First-principles data

- HfMo3N4 (P-3m1), +4.5% shear strain between [1-100] and [0001]: GGA-PBEsol average nearest-neighbor distance 2.141 angstrom, distance from nitrogen to the closest atom in its first coordination shell 2.121 angstrom, largest N–ligand distance in the first coordination shell 2.271 angstrom
- Sb2S3, two-dimensional crystal, isotropic in-plane strain of -1.5%: GGA-PBEsol average nearest-neighbor distance 2.512 angstrom, vertical distance between the top and bottom atoms 5.105 angstrom, distance from antimony to the closest atom in its first coordination shell 2.442 angstrom, largest Sb–ligand distance in the first coordination shell 2.885 angstrom
- tetragonal MnCo4Ni3 (P-4m2), under uniaxial strain of +2% in the [001] direction, other dimensions fixed: GGA-PBE average nearest-neighbor distance 2.494 angstrom, distance from manganese to the closest atom in its first coordination shell 2.513 angstrom, largest Mn–ligand distance in the first coordination shell 2.572 angstrom
- orthorhombic TaVO5 (Cmcm), lattice fixed to that of TaNbO5: GGA-PBEsol average nearest-neighbor distance 1.880 angstrom, mean V-site bond distance (CN = 5) 1.861 angstrom
- tetragonal BaFCl (P4/nmm), lattice fixed to that of BaFBr: GGA-PBE average nearest-neighbor distance 2.951 angstrom, mean Cl-site bond distance (CN = 9) 3.446 angstrom
- cubic Ba2ZrHfO6 (Fm-3m), lattice fixed to that of Ba2ZrTiO6: GGA-PBEsol average nearest-neighbor distance 2.201 angstrom, mean Hf-site bond distance (CN = 6) 2.030 angstrom
- hexagonal LuRe6Sn6 (P6/mmm), +2.4% equibiaxial strain in (0001), other strain components zero: GGA-PBEsol average nearest-neighbor distance 2.856 angstrom, distance from lutetium to the closest atom in its first coordination shell 3.169 angstrom, largest Lu–ligand distance in the first coordination shell 3.615 angstrom
- MoReS4, two-dimensional crystal, isotropic in-plane strain of -1.6%: GGA-PBE average nearest-neighbor distance 2.394 angstrom, vertical distance between the top and bottom atoms 3.327 angstrom, distance from molybdenum to the closest atom in its first coordination shell 2.407 angstrom, largest Mo–ligand distance in the first coordination shell 2.454 angstrom
- rhombohedral Zr3Si3N8 (R3), under uniaxial strain of +1% in the [0001] direction, other dimensions fixed: GGA-PBE average nearest-neighbor distance 1.818 angstrom, distance from silicon to the closest atom in its first coordination shell 1.716 angstrom, largest Si–ligand distance in the first coordination shell 1.834 angstrom
- rhombohedral PtPdSi4 (R-3m), shear strain of +1.5% between the [1-100] and [0001] directions: GGA-PBE average nearest-neighbor distance 2.519 angstrom, distance from platinum to the closest atom in its first coordination shell 2.518 angstrom, largest Pt–ligand distance in the first coordination shell 2.613 angstrom
- NbMoTe4, two-dimensional crystal: GGA-PBEsol average nearest-neighbor distance 2.727 angstrom, vertical distance between the top and bottom atoms 3.826 angstrom, a-axis length 3.531 angstrom, b 6.098 angstrom, mean Nb-site bond distance (CN = 6) 2.775 angstrom
- orthorhombic NbWO4 (Cmmm), shear strain of +2.25% between the [001] and [100] directions: GGA-PBEsol average nearest-neighbor distance 1.992 angstrom, distance from oxygen to the closest atom in its first coordination shell 1.957 angstrom, largest O–ligand distance in the first coordination shell 2.075 angstrom
- monoclinic Ni4GeSi3 (P21), -4.5% equibiaxial strain in (001), other strain components zero: GGA-PBEsol average nearest-neighbor distance 2.230 angstrom, distance from silicon to the closest atom in its first coordination shell 2.210 angstrom, largest Si–ligand distance in the first coordination shell 2.636 angstrom
- monoclinic Mg2HgS2Se (Cm), lattice fixed to that of Cd2HgS2Se: DFT-LDA average nearest-neighbor distance 2.500 angstrom, mean Mg-site bond distance (CN = 4) 2.512 angstrom
- rhombohedral Ga3AlN4 (R-3m), lattice fixed to that of Sc3AlN4: r²SCAN average nearest-neighbor distance 2.187 angstrom, mean Ga-site bond distance (CN = 6) 2.210 angstrom
- rhombohedral Be3ZnSe4 (R3m), lattice fixed to that of Be3ZnS4: GGA-PBEsol average nearest-neighbor distance 2.124 angstrom, mean Se-site bond distance (CN = 4) 2.159 angstrom
- SnGeSi2O8 (Cmm2), -3% biaxial strain in the (001) plane, other dimensions held: r²SCAN average nearest-neighbor distance 1.787 angstrom, distance from oxygen to the closest atom in its first coordination shell 1.746 angstrom, largest O–ligand distance in the first coordination shell 2.166 angstrom
- rhombohedral BaCo2SbAsO8 (R3), lattice fixed to that of BaCo2AsPO8: GGA-PBE average nearest-neighbor distance 1.921 angstrom, mean Sb-site bond distance (CN = 4) 1.908 angstrom
- tetragonal Ga2AlP2Sb (I-4m2), lattice fixed to that of Ga2AlAs2Sb: GGA-PBE average nearest-neighbor distance 2.524 angstrom, mean P-site bond distance (CN = 4) 2.495 angstrom
- cubic Ga3YN4 (P-43m), lattice fixed to that of Ga3InN4: GGA-PBEsol average nearest-neighbor distance 1.979 angstrom, mean Y-site bond distance (CN = 4) 2.154 angstrom
- GaAlBi2 (P3m1), on the lattice of GaAlSb2: GGA-PBE average nearest-neighbor distance 2.692 angstrom, mean Bi-site bond distance (CN = 4) 2.695 angstrom
- VMoO5, two-dimensional crystal, uniaxially strained in-plane by -2%, normal to a shortest lattice vector: GGA-PBEsol average nearest-neighbor distance 1.713 angstrom, vertical distance between the top and bottom atoms 6.306 angstrom, distance from molybdenum to the closest atom in its first coordination shell 1.773 angstrom, largest Mo–ligand distance in the first coordination shell 1.773 angstrom, resulting in-plane strain in the transverse direction -0.271 %
- tetragonal Nb2CuCo (P4/mmm), under uniaxial strain of -3% in the [110] direction, other dimensions fixed: GGA-PBE average nearest-neighbor distance 2.648 angstrom, distance from cobalt to the closest atom in its first coordination shell 2.622 angstrom, largest Co–ligand distance in the first coordination shell 2.724 angstrom
- rhombohedral Ga3Al2P3As2 (R3m), shear strain of +4.5% between the [0001] and [1-100] directions: GGA-PBEsol average nearest-neighbor distance 2.381 angstrom, distance from aluminum to the closest atom in its first coordination shell 2.367 angstrom, largest Al–ligand distance in the first coordination shell 2.437 angstrom
- InGaTe2, two-dimensional crystal: GGA-PBE average nearest-neighbor distance 2.717 angstrom, vertical distance between the top and bottom atoms 5.324 angstrom, a-axis length 4.239 angstrom, mean Te-site bond distance (CN = 3) 2.793 angstrom
- hexagonal CuSn (P63/mmc), lattice fixed to that of AuSn: GGA-PBEsol average nearest-neighbor distance 2.820 angstrom, mean Cu-site bond distance (CN = 8) 2.839 angstrom
- hexagonal CuNi3In2 (P-6m2), +1% equibiaxial strain in (0001), other strain components zero: GGA-PBEsol average nearest-neighbor distance 2.501 angstrom, distance from indium to the closest atom in its first coordination shell 2.569 angstrom, largest In–ligand distance in the first coordination shell 2.576 angstrom
- monoclinic W3MoS2Te6 (Pm), +2% equibiaxial strain in (001), other strain components zero: PBE+D3(BJ) average nearest-neighbor distance 2.599 angstrom, distance from molybdenum to the closest atom in its first coordination shell 2.418 angstrom, largest Mo–ligand distance in the first coordination shell 2.843 angstrom
- Ti4STe7 (Pm), on the lattice of Mo4STe7: rev-vdW-DF2 average nearest-neighbor distance 2.657 angstrom, mean Ti-site bond distance (CN = 6) 2.715 angstrom
- hexagonal TaPbSe2 (P-6m2), shear strain of +6.75% between the [0001] and [1-100] directions: GGA-PBE average nearest-neighbor distance 2.731 angstrom, distance from selenium to the closest atom in its first coordination shell 2.608 angstrom, largest Se–ligand distance in the first coordination shell 2.612 angstrom
- MnMgSSe, two-dimensional crystal: GGA-PBEsol (remark: not the ground state) average nearest-neighbor distance 2.477 angstrom, vertical distance between the top and bottom atoms 2.560 angstrom, a-axis length 4.284 angstrom, b 4.328 angstrom, mean Mg-site bond distance (CN = 8) 2.776 angstrom
- TaWS4, two-dimensional crystal, lattice fixed to that of TaWSe4: GGA-PBE average nearest-neighbor distance 2.465 angstrom, vertical distance between the top and bottom atoms 3.052 angstrom, mean S-site bond distance (CN = 3) 2.481 angstrom